Simulation summary

Q: What does r2SCAN+rVV10 give for a Cl atom (in Cl4W; bonded to W, and to Hf of the surface; Cl-W 2.44 Å, Cl-surface Hf 2.73 Å; one of 2 alike) of the adsorbed product of the step O-H* + WCl5 → O-WCl4* + HCl on surface-hydroxylated m-HfO2(-111) (2.3 OH_t and 2.3 OH_br per nm²) (coverage 0.76 per nm²) (remark: the product may have lower forms)?
A: The perpendicular height above the outermost heavy atom of the adsorbate-free substrate is 0.5 Å.

Task: estimate the rev-vdW-DF2 result for the band of the Hf-O stretch of O bonded to C and Hf (mixed with the O-C stretch of CH3 bonded to O; one mode per cell) at the reacting site after the step O-H* + O-Hf(OMe)3* → (O)2Hf(OMe)2* + MeOH (earlier: Hf(OMe)4 monomer binds at O-H and loses OMe as MeOH) on a-SiO2 with 4.1 surface OH sites per nm² (1.5 nm² cell) (remark: one small patch, and a learned potential made the glass; the product may have lower forms).
Answer: d_avg of the bonds involved in the stretching mode 1.908 Å

Task: estimate the HISS result for N on O's site in cubic Y2O3 (Ia-3) (net spin 1 μB at charge +4 and 2 μB at charge +3, in a metastable form at charge +3) (remark: it has rearranged away from the named sites; one charge is never the lowest (negative U); a lower electronic state was found; the host also self-traps holes; such values missed their lab check).
Answer: vertical emission energy for radiative capture of a hole by the defect in charge state +3 2.31 eV and Franck-Condon photoionization energy for hole release from charge +4 4.58 eV

Q: What does harmonic transition-state theory on r2SCAN+rVV10//rev-vdW-DF2 give for the reaction MoH2(NH3)Cp2* → MoH2Cp2* + NH3* on Mo/N-terminated β-Mo2N(001) (remark: the same calculation in rev-vdW-DF2 missed its lab check on barriers; an adsorbate's ring lies on the surface, and has nearly left its metal; the barrier may be far too high, as the path may not begin at the reactant's lowest pose)?
A: The log10(kf/s⁻¹) at 200 °C is -1.8, the log10(kf/s⁻¹) at 300 °C is 0.9 and the log10(kf/s⁻¹) at 400 °C is 2.7.